When thermal ALD of W on W(110) from WCl6, then HCOOH (doses: 10 Pa for 2 s then 100 Pa for 10 s, with 5 s purges) is calculated with a mean-field microkinetic model on r2SCAN+rVV10//rev-vdW-DF2 (worse than guessing on published processes) (remark: this model missed its lab check; saturation is unsure, as dense layers rebuild the surface; no growth of W, with solid W17O47 favoured; that may be false, as this functional puts deposition too far uphill), the net W deposition per ALD cycle at 400 °C is 0.00 atoms/nm².